Computed values

## cubic Rh [Fm-3m], random distribution of Al on the Rh sublattice, 5.8 per 100 lattice sites
r2SCAN on PBEsol geometries results
density of states at the Fermi level: 1.1 states/(eV atom)